DFT results

PBEsol gives the (11-20) surface of LuHf2Zr [P-6m2] (4.8 Å film) a DOS within ~0.2 eV of EF of 1.516 states/eV per atom.